Simulation summary

PBEsol run on ThSi2 (I41/amd), (110) surface finished: E_vac − EF = 3.79 eV